Computed values

1. Zr₃NbWMoB₂N₄ [Amm2, orthorhombic]: r²SCAN shear modulus 177 GPa, Young's modulus 441 GPa
2. Ir2PdGe [I4/mcm]: r²SCAN calculated band gap 0.00 eV